Calculated properties

## reaction Ni(EtCp)2* + H* → Ni(EtCp)* + EtCpH* on Si-terminated NiSi2(111), EtCpH: 1-ethylcyclopentadiene
optB88-vdW//rev-vdW-DF2 results
remark: this method puts whole depositions too far uphill
reaction energy (each species adsorbed separately): -2.00 eV

## bare W(110), reaction Hf(OtBu)4 → C16H35HfO4* + H* (by C-H scission; Hf(OtBu)4 = tetrakis(tert-butoxo)hafnium) at a full inhibitor layer of ethanol (bound by EtOH → C2H5O* + ½ H2; 6.7 per nm²), 1.48 nm² cell
optB88-vdW//r2SCAN+rVV10 results
remark: not checked against measurements; a product has no bond to the surface, and might desorb
reaction energy (from the separated reactants to the adsorbed products): 0.89 eV

## the reaction MoOCl3* + AlH3* → AlH3Cl* + MoOCl2* on Mo(110)
r2SCAN+rVV10//rev-vdW-DF2 results
remark: this method puts whole depositions too far uphill; a bond is so stretched that an adsorbate may be little more than its pieces
reaction energy (each species adsorbed separately): 0.20 eV

## Si0.5Ge0.5(100)-(2×1), with one Cl on each dimer atom, etch step (*Si)GeCl3 → *SiCl + GeCl2(g) (GeCl2 leaving; once the site has reacted with 2 HCl), at the Ge that starts bonded to Cl at 2.15, Cl at 2.16, Cl at 2.16 and Si at 2.45 Å, whose 2.16 Å bond breaks, whose 2.45 Å bond breaks, 1.22 nm² cell
r2SCAN+rVV10 results
remark: not checked against measurements; includes the strain of a crowded layer; may include the relief of strain in an etched pit; one random arrangement of the alloy
reaction energy (to the adsorbed products, before desorption): -0.13 eV

## Cu(100) with 1.0×10¹⁴ cm⁻² H adsorbed on the terrace, etch step *Cu + *H → CuH(g) (the Cu is an adatom, and takes H from the terrace), 1.01 nm² cell
r2SCAN+rVV10 results
remark: not checked against measurements
reaction energy (to the separated products): 3.17 eV
reaction energy (to the adsorbed products, before desorption): 0.14 eV
desorption energy of the gaseous product: 3.03 eV

## cleavage of iodine from surface-bound SiI₃N(CH₃)₂, with SiI₂N(CH₃)₂ and I both staying adsorbed, on tetragonal WSi₂(112) terminated by silicon
rev-vdW-DF2 results
remark: not checked against measurements
reaction energy (each species adsorbed separately): -1.75 eV

## CHCHCHCCCHO(ads) → CCHCHCCCHO(ads) + H(ads) on the Ir(211) surface
rev-vdW-DF2 results
remark: not checked against measurements
reaction energy (each species adsorbed separately): -0.35 eV

## CHNH₂(ads) → CNH₂(ads) + H(ads) on the Ru(0001) surface
rev-vdW-DF2 results
remark: not checked against measurements
reaction energy (each species adsorbed separately): -0.61 eV

## GaN(0001) with 75% of the surface Ga atoms terminated by OH and 25% by H₂O, etch step *Ga + *OH + HCl(g) → *Ga-Cl + H2O(g) (HCl turning OH into H2O), 1.05 nm² cell
rev-vdW-DF2//r2SCAN+rVV10 results
remark: not checked against measurements; other bonds change too; the polar slab has an unscreened field; the surface is metastable, as it has a lower form
reaction energy (from the separated reactants to the separated products): -0.21 eV
reaction energy (from the separated reactants to the adsorbed products, before desorption): -0.58 eV

## H/Ge(001)-(2×1), H-covered everywhere but the reaction site, reaction GeH3* → GeH* + H2(g) (elimination from an adsorbed fragment; the group's H leaves with one of its own H atoms) at the two atoms of one dimer (Ge-GeH3 and Ge-H), 2.56 nm² cell
HSE06-D3(BJ)//r2SCAN+rVV10 results
remark: not checked against measurements; the surface rearranged as it relaxed
reaction energy (to the separated products): 1.31 eV
reaction energy (to the adsorbed products, before desorption): 1.29 eV
desorption energy of the gaseous product: 0.02 eV

## RuF₂_ads → RuF_ads + F_ads step on the Ru/Si-terminated surface of CsCl-type RuSi(110)
RPBE//rev-vdW-DF2 results
remark: this method puts whole depositions too far uphill
reaction energy (each species adsorbed separately): -1.04 eV

## β-Si3N4(0001) with 6.0 NH2 and 6.0 NH per nm², reaction N-SiH2I* + NH2 → N-SiH2(NH2)* + I (ligand's substitution by a radical; following N-H* + SiH2I2 → N-SiH2I* + HI; the grafted Si is bonded to one NH of the surface), 1.50 nm² cell
HSE06-D3(BJ)//r2SCAN+rVV10 with a ωB97M-V cluster correction results
remark: not checked against measurements; its electronic state is in doubt
reaction energy (from the separated reactants to the adsorbed products, before desorption): -1.44 eV
desorption energy of the gaseous product: 0.34 eV

## CH₂CHNH(a) → CH₂CHN(a) + H(a) on NiAl(110)-Al/Ni
r2SCAN+rVV10//rev-vdW-DF2 results
remark: not checked against measurements
reaction energy (each species adsorbed separately): -0.11 eV

## the reaction Al(CH3CH(CH2)CH3)2(CH3)* → Al(CH3CH(CH2)CH3)2* + CH3* on Al-terminated Al3Ti(110)
r2SCAN+rVV10//rev-vdW-DF2 results
remark: this method puts whole depositions too far uphill
reaction energy (each species adsorbed separately): -0.23 eV

## the reaction SiCl4* → SiCl3* + Cl* on Co/Si-terminated CoSi(100)
RPBE//rev-vdW-DF2 results
remark: not checked against measurements
reaction energy (each species adsorbed separately): -0.98 eV

## amorphous Al₂O₃ with 7.2 OH/nm², reaction Mo(cht)(CO)3 → Mo(cht)(CO)2* + CO (Mo(cht)(CO)3 = tricarbonyl(cycloheptatriene)molybdenum) at a full inhibitor layer of (dimethylamino)trimethylsilane (bound by SiMe3(NMe2) + H* → SiC3H9* + C2H7N; 2.7 per nm²), less one molecule per cell,, 1.11 nm² cell
optB88-vdW//r2SCAN+rVV10 results
remark: not checked against measurements; one patch of a glass that a learned potential made; the slab has a lower form
reaction energy (from the separated reactants to the adsorbed products): -0.39 eV
reaction energy (from the separated reactants to the separated products): 0.00 eV